DFT results

crystal	space group	method	refractive index approximately perpendicular to (001) at a wavelength of 589 nm	n (λ = 589 nm, E at 3° to a)	refractive index along the b axis at 589 nm
MgB12H12	Cc	r²SCAN+rVV10 shifted to the HSE06 gap	1.89	1.93	1.94